Computed values

When an O atom (bonded to 1 In, 1 Ga and 2 Zn at 1.86 to 2.32 Å) in amorphous InGaZnO4 of low density (4.75 g/cm³) (defect-free, quenched sample 8) is calculated with LAK on r2SCAN geometries (remark: such values missed their lab check; a learned potential made the glass), the quadrupole coupling C_Q of ¹⁷O is -2.11 MHz.
We ran DFT-r2SCAN on an O atom (bonded to 3 Ga; 2.87 Å from the defect) at interstitial H (charge -1; as a hydroxyl; nearest metals Ga at 2.4 Å, Zn at 2.6 Å, Ga at 2.6 Å, Ga at 2.6 Å and In at 2.9 Å) in amorphous In-Ga-Zn-O (In:Ga:Zn = 2:1:1) (remark: such values missed their lab check; a learned potential made the glass; the structure isn't a minimum in HSE06; metals trap two of the electrons, and in HSE06 such forms are almost never as stable as charge +1; includes a lasting rearrangement of the glass) and found that its quadrupole coupling C_Q of ¹⁷O is 4.79 MHz and its field-gradient asymmetry η is 0.53.
We ran DFT-r2SCAN on an O atom (bonded to 3 In and 1 Ga; 3.81 Å from the defect) at an O vacancy (charge +2; the missing O was bonded to 4 In; nearest metals In at 2.0 Å, In at 2.2 Å, In at 2.3 Å, In at 3.0 Å and Ga at 3.2 Å) in amorphous In-Ga-O with In:Ga = 3:1 (remark: such values missed their lab check; a learned potential made the glass) and found that its quadrupole coupling C_Q of ¹⁷O is 1.55 MHz and its field-gradient asymmetry η is 0.23.
When an O atom (bonded to 1 In and 2 Ga; 3.36 Å from the defect) at interstitial H (charge +1; as a hydroxyl; nearest metals Ga at 2.5 Å, Ga at 2.6 Å, In at 2.7 Å, Ga at 2.7 Å and In at 2.9 Å) in amorphous In-Ga-O with In:Ga = 1:2 is calculated with HSE06 on r2SCAN geometries (remark: such values missed their lab check; a learned potential made the glass; includes a lasting rearrangement of the glass), the quadrupole coupling C_Q of ¹⁷O is 5.48 MHz.
We ran HSE06 on r2SCAN geometries on an O atom (bonded to 3 In; 2.65 Å from the defect) at interstitial H (charge +1; as a hydroxyl; nearest metals In at 2.6 Å, In at 2.6 Å, In at 2.7 Å, Ga at 2.8 Å and In at 3.0 Å) in amorphous In-Ga-Zn-O (In:Ga:Zn = 4:2:3) (remark: such values missed their lab check; a learned potential made the glass) and found that its quadrupole coupling C_Q of ¹⁷O is 6.07 MHz.
We ran LAK on r2SCAN geometries on an O atom (bonded to 1 In and 2 Ga at 1.90 to 2.08 Å) in amorphous In-Ga-Zn-O (In:Ga:Zn = 10:1:1) (pristine, quenched model 3) (remark: such values missed their lab check; a learned potential made the glass) and found that its quadrupole coupling C_Q of ¹⁷O is 3.70 MHz.
We ran HSE06 on r2SCAN geometries on an O atom (bonded to 3 Ga; to 4 Ga without the defect; 3.39 Å from the defect) at interstitial H (charge +1; as a hydroxyl; nearest metals Ga at 2.4 Å, Ga at 2.4 Å, Ga at 2.7 Å, Ga at 2.7 Å and Ga at 2.7 Å) in amorphous Ga2O3 (a-Ga2O3) (remark: such values missed their lab check; a learned potential made the glass) and found that its quadrupole coupling C_Q of ¹⁷O is -5.09 MHz.
When an O atom (bonded to 2 In and 1 Zn; 3.13 Å from the defect) at an O vacancy (charge 0; the missing O was bonded to 2 In, 1 Ga and 1 Zn; nearest metals Ga at 1.5 Å, In at 1.9 Å, Zn at 2.0 Å, In at 2.6 Å and Ga at 3.0 Å) in amorphous In-Ga-Zn-O (In:Ga:Zn = 3:1:2) is calculated with DFT-r2SCAN (remark: such values missed their lab check; a learned potential made the glass), the quadrupole coupling C_Q of ¹⁷O is 3.97 MHz and the field-gradient asymmetry η is 0.45.